formula & case & method & remark & adsorption energy of the reactant before it reacts (negative values mean binding) [eV] & energy of reaction, from isolated reactants to product [eV] \\
\hline
otherwise hydrogen-covered silicon (111) surface & reaction SiH3CH3(g) → SiH3* + CH3* (dissociative adsorption) at two neighbouring top atoms (bare Si and bare Si), 1.15 nm² surface cell & r²SCAN+rVV10 & not checked against measurements & -0.29 & -2.54 \\